Computed values

As measured, Sn (white, I41/amd) has a thermal conductivity of 62.8 W/(m K) (273 K). We ran DFT-PBEsol on monoclinic Sn (elemental tin) [C2/m] (remark: metallic, and in good metals electrons carry most of the heat; the lattice part leaves out scattering by electrons, so may be too high) and found that its wavenumber of the lowest-lying optical phonon at the Brillouin zone centre (negative if imaginary) is 19.94 cm⁻¹, its mean phonon thermal conductivity κ$_{ph}$ at a temperature of 300 K is 4.840 W m-1 K-1 and its direction-averaged lattice contribution to the thermal conductivity at 300 K with every element isotopically pure is 4.944 W m-1 K-1.
We ran SevenNet-l3i5 (machine-learned potential) on monoclinic MgSb$_2$O$_6$ (magnesium antimonate) [C2/m] and found that its wavenumber of the lowest-lying optical phonon at the Brillouin zone centre (negative if imaginary) is -70.50 cm⁻¹.
We ran DFT-PBEsol on cubic AlPtNiMn [F$\bar{4}$3m] and found that its wavenumber of the lowest-lying optical phonon at the Brillouin zone centre (negative if imaginary) is 123.5 cm⁻¹.
When Li2HfCl6 [P-31m] (on the lattice of Li2HfBr6) is calculated with PET-OMAD-S+D3(BJ) (machine-learned potential), the wavenumber of the lowest-lying optical phonon at the Brillouin zone centre (negative if imaginary) is 78.67 cm⁻¹.
We ran DFT-PBEsol on Y6C2NO3 [C2/m] (at 4 GPa) and found that its wavenumber of the lowest-lying optical phonon at the Brillouin zone centre (negative if imaginary) is 149.3 cm⁻¹.
When orthorhombic Zn$_3$Ba$_2$S$_5$ [Cmmm] is calculated with DFT-PBEsol, the wavenumber of the lowest-lying optical phonon at the Brillouin zone centre (negative if imaginary) is -87.75 cm⁻¹.
We ran DFT-PBEsol on tetragonal AlAu$_2$Zn [P4/mmm] and found that its wavenumber of the lowest-lying optical phonon at the Brillouin zone centre (negative if imaginary) is 25.03 cm⁻¹.
We ran r2SCAN+D3(BJ)-ATM on rhombohedral TlCsO$_2$ [R$\bar{3}$m] ((0001) in-plane biaxial strain of -1.5%) and found that its wavenumber of the lowest-lying optical phonon at the Brillouin zone centre (negative if imaginary) is 53.20 cm⁻¹, its relative permittivity ε$_r$ (electronic contribution, averaged over directions) is 5.016 and its long-wavelength refractive index n$_∞$ averaged over polarisation directions is 2.240.
When In4AsSb3 [Pmm2] (+1% biaxial strain in the (001) plane) is calculated with PET-OMat-S (machine-learned potential), the wavenumber of the lowest-lying optical phonon at the Brillouin zone centre (negative if imaginary) is 37.54 cm⁻¹.
We ran PET-OMat-S (machine-learned potential) on orthorhombic Al$_2$Ga$_2$N$_3$P [Cmm2] and found that its wavenumber of the lowest-lying optical phonon at the Brillouin zone centre (negative if imaginary) is 140.5 cm⁻¹.
We ran SevenNet-l3i5 (machine-learned potential) on cubic MnW$_3$ [Fm$\bar{3}$m] and found that its wavenumber of the lowest-lying optical phonon at the Brillouin zone centre (negative if imaginary) is -42.71 cm⁻¹.
When trigonal Sn$_4$S$_3$Se$_3$Te$_2$ [P3m1] is calculated with rVV10, the wavenumber of the lowest-lying optical phonon at the Brillouin zone centre (negative if imaginary) is 16.00 cm⁻¹.